Calculated properties

[r²SCAN+rVV10] CoIrNiSi6 (Imm2) (remark: doubtful: it includes the strain energy of another functional's geometry): alloy formation enthalpy from the Immm parent compounds NiCo2Si6 and NiIr2Si6 = 4.735 meV/atom